First-principles data

| crystal | symmetry | functional | result |
|---|---|---|---|
| monoclinic Pd$_{4}$Mg$_{7}$La$_{3}$ | C2/m | r2SCAN | minimum Mg–Pd interatomic distance 2.69 Å; minimum La–Pd interatomic distance 3.07 Å |
| rhombohedral YH$_{2}$Br | R$\bar{3}$m | r2SCAN+rVV10 | minimum Y–H interatomic distance 2.17 Å; minimum Y–Br interatomic distance 2.90 Å |